SrPb2Se3 (space group P-3m1) was studied in PET-MAD-S 1.6 (machine-learned potential), where its incompressibility equals 48 GPa. Within GFN1-xTB (tight binding), B4PAs2Sb (space group Pmm2, no. 25) is found to have an incompressibility of 150 GPa. Within DFT-PBEsol, NbHf2Sb (space group P4/mmm, no. 123) is found to have an incompressibility of 137 GPa. Within PET-OMAD-S+D3(BJ) (machine-learned potential), GaAlS2 (space group P-6m2) is found to have an incompressibility of 42 GPa. LuHfSbO6 (space group P312) was studied in SevenNet-0+D3(BJ) (machine-learned potential), where its incompressibility equals 150 GPa. Within DFT-PBEsol, MgAgCsTe2 (space group I-4m2, no. 119) is found to have an incompressibility of 23 GPa. Within DFT-PBEsol, Hg3Mg3S5Te (space group P3m1) is found to have an incompressibility of 54 GPa. HgTiHf (space group P4/nmm, no. 129) was studied in DFT-PBEsol, where its incompressibility equals 114 GPa.